The reaction O-Ni(C5H5)* + H2S → O-Ni(SH)* + CpH (co-reactant's ligand exchange; following O-H* + NiCp2 → O-Ni(C5H5)* + CpH; the grafted Ni is bonded to one O of the surface) on α-cristobalite SiO2(101) with 4.9 single Si-OH groups per nm² (surface cell area 1.63 nm²) was studied in transition-state theory on RPBE//r2SCAN+rVV10 (remark: r2SCAN+rVV10 missed its lab check on barriers; a spin crossing wasn't calculated), where its log10 of the rate of crossing the barrier in s⁻¹ (from the gas at 1 Torr, per free site, 100 °C) equals -9.6, its log10 of the rate of crossing the barrier in s⁻¹ (from the gas at 1 Torr, per free site, 200 °C) equals -7.3, its log10 of the rate of crossing the barrier in s⁻¹ (from the gas at 1 Torr, per free site, 300 °C) equals -5.8 and its log10 of the rate of crossing the barrier in s⁻¹ (from the gas at 1 Torr, per free site, 400 °C) equals -4.7.
The etch step (*Ge)(*GeH)2Ge(OCH3) + HF(g) → (*Ge)(*GeH)GeF(OCH3) + *GeH2 (HF breaking the Ge-Ge chain bond) on H/Ge(110) at a coverage of one H on every top-layer Ge atom (1.36 nm² supercell) was studied in transition-state theory on HSE06-D3(BJ)//r2SCAN+rVV10 (remark: r2SCAN+rVV10 missed its lab check on barriers), where its log10 of the rate of crossing the barrier in s⁻¹ (from the gas at 1 Torr, per free site, 25 °C) equals -27.7, its log10 of the rate of crossing the barrier in s⁻¹ (from the gas at 1 Torr, per free site, 250 °C) equals -14.6, its log10 of the rate of crossing the barrier in s⁻¹ (from the gas at 1 Torr, per free site, 600 °C) equals -7.5, its log10 of the rate constant of crossing the barrier in s⁻¹ (from the adsorbed state, 25 °C) equals -25.0, its log10 of the rate constant of crossing the barrier in s⁻¹ (from the adsorbed state, 250 °C) equals -8.8 and its log10 of the rate constant of crossing the barrier in s⁻¹ (from the adsorbed state, 600 °C) equals -0.2.